Simulation summary

r²SCAN+rVV10 run on InZrSbO6 (P321, trigonal) finished: density = 6.37 g/cm3, signed distance to the hull of all other phases (positive above) = 19 meV atom⁻¹, cohesive energy = 5.61 eV per atom